Simulation summary

Within LAK on r2SCAN geometries, a Zn atom (bonded to 4 O; 3.23 Å from the defect) at interstitial H (charge +1; as a hydroxyl; nearest metals Zn at 2.3 Å, Zn at 2.4 Å, Ga at 2.5 Å, Zn at 2.5 Å and Zn at 2.6 Å) in a-GaZnO (Ga:Zn = 1:2) (remark: such values missed their lab check; a learned potential made the glass) is found to have a quadrupole coupling C_Q of ⁶⁷Zn of 12.1 MHz.